{"formula": "tetragonal Ba2MgCu3As4", "sg": "P-4m2, no. 115", "xc": "r²SCAN", "ε2^inter(3 eV)": 14, "ε2^inter(5 eV)": 8.8}
{"formula": "hexagonal SrZnSi", "sg": "P-6m2, no. 187", "xc": "r²SCAN", "ε2^inter(3 eV)": 8.6, "ε2^inter(5 eV)": 6.2}
{"formula": "orthorhombic MnAlP", "sg": "Pnma, no. 62", "xc": "r²SCAN", "ε2^inter(3 eV)": 19, "ε2^inter(5 eV)": 12}
{"formula": "orthorhombic Mg6ZrBi", "sg": "Amm2, no. 38", "xc": "r²SCAN", "ε2^inter(0.5 eV)": 63, "ε2^inter(0.75 eV)": 55, "ε2^inter(1 eV)": 44, "ε2^inter(1.25 eV)": 47, "ε2^inter(1.5 eV)": 39, "ε2^inter(2 eV)": 28}
{"formula": "rhombohedral EuCuO2", "sg": "R-3m, no. 166", "xc": "r2SCAN+U", "ε2^inter(0.5 eV)": 0.19, "ε2^inter(0.75 eV)": 4.4, "ε2^inter(1 eV)": 2.6, "ε2^inter(1.25 eV)": 1.3, "ε2^inter(1.5 eV)": 5.1, "ε2^inter(2 eV)": 0.88}
{"formula": "tetragonal ThNi2P2", "sg": "P4/nmm, no. 129", "xc": "r²SCAN", "ε2^inter(3 eV)": 14, "ε2^inter(5 eV)": 12}
{"formula": "tetragonal La2Rh4AuSn3", "sg": "P-4m2, no. 115", "xc": "r²SCAN", "ε2^inter(3 eV)": 9.6, "ε2^inter(5 eV)": 6.2}
{"formula": "orthorhombic BaNiIn4", "sg": "Cmcm, no. 63", "xc": "r²SCAN", "ε2^inter(0.5 eV)": 76, "ε2^inter(0.75 eV)": 58, "ε2^inter(1 eV)": 46, "ε2^inter(1.25 eV)": 37, "ε2^inter(1.5 eV)": 30, "ε2^inter(2 eV)": 18}
{"formula": "orthorhombic Ca2In6Ga", "sg": "Cmmm, no. 65", "xc": "r²SCAN", "ε2^inter(3 eV)": 9.4, "ε2^inter(5 eV)": 3.3}
{"formula": "tetragonal NbPt12Sn3", "sg": "P4/mmm, no. 123", "xc": "r²SCAN", "ε2^inter(3 eV)": 22, "ε2^inter(5 eV)": 8.5}
{"formula": "orthorhombic Rh6GaAl5", "sg": "Cmmm, no. 65", "xc": "r²SCAN", "ε2^inter(0.5 eV)": 13, "ε2^inter(0.75 eV)": 21, "ε2^inter(1 eV)": 20, "ε2^inter(1.25 eV)": 19, "ε2^inter(1.5 eV)": 17, "ε2^inter(2 eV)": 13}
{"formula": "hexagonal PtAu15", "sg": "P-6m2, no. 187", "xc": "r²SCAN", "ε2^inter(3 eV)": 8.0, "ε2^inter(5 eV)": 4.5}